Simulation summary

chlorine substituting for oxygen in amorphous InGaZnO4 with a low density of 5.24 g/cm³, O site with d(O–Ga) = 1.82 Å, d(O–Zn) = 1.90 Å, d(O–In) = 2.11 Å in the defect-free cell
functional: HSE06
remark: a learned potential made the glass; not checked against measurements; one site in one model; the ion has left its site, so it's more like an interstitial near a neutral vacancy
(-/+) level's depth below the conduction band minimum: -0.17 eV